First-principles data

amorphous InGaZnO4 (cooled at 270 K/ps), O atom (bonded to 2 Ga and 1 Zn; 3.80 Å from the defect) at interstitial H (charge +1; as a hydroxyl; nearest metals Zn at 2.3 Å, Zn at 2.5 Å, Ga at 2.7 Å, Ga at 3.0 Å and In at 3.0 Å)
functional: r²SCAN
remark: such values missed their lab check; a learned potential made the glass
NQCC C_Q for ¹⁷O: 5.95 MHz
electric field gradient asymmetry parameter: 0.37